Computed values

Hf3ZrTi2Au3Cu3 (Cmm2) by r2SCAN+rVV10 => atomic volume 17.1 Å3/atom
Mg$_5$CdZn$_2$O$_8$ (P4/mmm, tetragonal) by PBEsol => compression modulus 160 GPa